V<sub>18</sub>CuNi<sub>2</sub>P<sub>3</sub> [P3, No. 143] was studied in r2SCAN+rVV10 (remark: doubtful: it includes the strain energy of another functional's geometry), where its energy of mixing from V6NiP and V6CuP in the P3 structure equals -0.823 meV/atom.